DFT results

According to sX-LDA, the (11-20) surface of BaSrBiAt (space group R3m) (7.5 Å film) has an electron affinity χ of 3.11 eV.
At the r²SCAN+rVV10 level, the Re_W defect (next to 3 Mo, 4 Ta and 7 W) in Ta2W4Mo (space group R-3m, #166) (1 in 16) shows a DOS near E_F (about ±0.4 eV) of 0.374 states/eV per atom.
At the r²SCAN level, the V_Na (q = 0) defect (site 2 of 2) in Na2CdSnCl6 (space group R3, #146) (40-atom cell, from the pure elements) shows a formation enthalpy of 4.01 eV.
According to PBEsol, the La2Rh2Pd (100) surface (space group P4/mbm, #127) (7.4 Å film) has a surface formation energy of 1.30 J m⁻².
At the LDA level, the ScNi2Ge3 (001) surface (space group I4/mmm, #139) (11.9 Å film) shows a workfunction of 5.01 eV.
According to optB88-vdW, the cesium hexafluorotitanate (110) surface (space group Fm-3m, #225) (12.7 Å film) has a calculated bandgap energy of 4.87 eV.
According to PET-OMAD-S (machine-learned potential), the MgHf4In5 (101) surface (space group P4/mmm, #123) (12.2 Å film) has a surface formation energy of 1.42 J m⁻².
According to PBEsol, Ni5PbAs (space group P4/mmm, #123) has an average volume per atom of 13.1 A^3/atom.
According to HSE12s, the (110) surface of Zr2Al3 (space group P4/m) (18.7 Å film) has a DOS near E_F (about ±0.2 eV) of 0.515 states/eV per atom.
At the HSE06 level, the V_Zn (q = 0) defect (next to 4 Rh and 8 Zn) in RhCu2Zn5 (space group C2/m, #12) (32-atom cell) shows a DOS near E_F (about ±0.4 eV) of 0.225 states/eV per atom.
According to r²SCAN+rVV10, Nb2W2STe7 (space group P3m1, #156) has a unit-cell edge length a of 3.554 angstrom and a unit-cell edge length c of 27.80 angstrom.
According to MACE-MPA-0 (machine-learned potential), PbCd2Se3 (space group C2/c, #15) (remark: without LO-TO splitting) has a highest phonon wavenumber at q = 0 (without LO–TO splitting) of 143 1/cm.